Simulation summary

CHCO on CH₃C/Rh(111) at a precoverage of 6.0 CH₃C/nm², surface cell area 1.01 nm² by rev-vdW-DF2 => shortest adsorbate-to-substrate C–Rh bond distance 2.02 Å, C–H bond length in the adsorbate 1.10 Å, C–C bond length in the adsorbate 1.45 Å, C–O bond length in the adsorbate 1.22 Å